Calculated properties

compound; space group; method; result; experiment
YbSe2; Pa-3; DFT-r2SCAN; "crystal density 6.72 g/cm³; formation energy with respect to competing phases 154 meV/atom; cohesive energy per atom 3.81 eV atom⁻¹"; -
CoIrSe3; P2_1/c, #14; r2SCAN+rVV10; "crystal density 9.48 g/cm³; formation energy with respect to competing phases 56 meV/atom; cohesive energy per atom 4.45 eV atom⁻¹"; -
Ru4GaGe3; R3, #146; r2SCAN+rVV10; "crystal density 10.23 g/cm³; formation energy with respect to competing phases 8 meV/atom; cohesive energy per atom 5.55 eV atom⁻¹; density of states at the Fermi level 0.37 per eV per atom"; -
SrCaVMoO6; Pc, #7; DFT-r2SCAN; "crystal density 5.25 g/cm³; formation energy with respect to competing phases 17 meV/atom; cohesive energy per atom 5.96 eV atom⁻¹"; -
V3Cr3Ge2; Ia-3d; DFT-r2SCAN; "crystal density 7.46 g/cm³; formation energy with respect to competing phases 32 meV/atom; cohesive energy per atom 4.25 eV atom⁻¹; density of states at the Fermi level 0.39 per eV per atom"; -
Li2Zr2N3; R-3m, #166; DFT-r2SCAN; "crystal density 5.31 g/cm³; formation energy with respect to competing phases 15 meV/atom; cohesive energy per atom 5.61 eV atom⁻¹; density of states at the Fermi level 0.17 per eV per atom"; -
Li5Sc4TaIr4HgSn5; I-4, #82; DFT-r2SCAN; "crystal density 9.57 g/cm³; formation energy with respect to competing phases -16 meV/atom; cohesive energy per atom 4.57 eV atom⁻¹"; -
Pt8AsS15; P2/m, #10; DFT-r2SCAN; "crystal density 7.19 g/cm³; formation energy with respect to competing phases 15 meV/atom; cohesive energy per atom 4.30 eV atom⁻¹"; -
Y2Sc3Se5; P3m1, #156; DFT-r2SCAN; "crystal density 5.36 g/cm³; formation energy with respect to competing phases 11 meV/atom; cohesive energy per atom 5.19 eV atom⁻¹; density of states at the Fermi level 0.31 per eV per atom"; -
RaNiO3; Pnma, #62; r2SCAN+U; "crystal density 6.26 g/cm³; formation energy with respect to competing phases 332 meV/atom"; -
HgPo; P4_2/mnm, #136; r2SCAN+rVV10; "crystal density 8.46 g/cm³; formation energy with respect to competing phases 80 meV/atom; cohesive energy per atom 1.56 eV atom⁻¹; density of states at the Fermi level 0.02 per eV per atom"; HgPo (halite type, Fm-3m): density 11.1 g/cm³
Ba7Sn4Sb3O21; R-3m, #166; r2SCAN+rVV10; "crystal density 7.00 g/cm³; formation energy with respect to competing phases 33 meV/atom; cohesive energy per atom 5.21 eV atom⁻¹; density of states at the Fermi level 0.07 per eV per atom"; -
U8VMo2Tc; Pmmm, #47; DFT (LDA); "crystal density 18.36 g/cm³; formation energy with respect to competing phases 28 meV/atom; density of states at the Fermi level 1.25 per eV per atom"; -
Mg2Ni3O8; C2/m, #12; r2SCAN+U; "crystal density 4.68 g/cm³; formation energy with respect to competing phases 74 meV/atom"; -
ScZr6N8; Fm-3m, #225; DFT-r2SCAN; "crystal density 6.25 g/cm³; formation energy with respect to competing phases 28 meV/atom; cohesive energy per atom 7.00 eV atom⁻¹; density of states at the Fermi level 0.16 per eV per atom"; -
CoSiSe; P2_1/c, #14; r2SCAN+rVV10; "crystal density 6.27 g/cm³; cohesive energy per atom 4.44 eV atom⁻¹"; -